First-principles data

* AsP, film with its surfaces parallel to the (112̄0) planes, approximately 9 Å thick, with Si on the outermost As sites: DFT (r2SCAN) work function φ 5.08 eV